DFT results

Within PBEsol+D3(BJ), Li3BrI2 (Imm2) is found to have an ε∞ (isotropic average) of 3.108 and a directionally averaged long-wavelength refractive index of 1.763.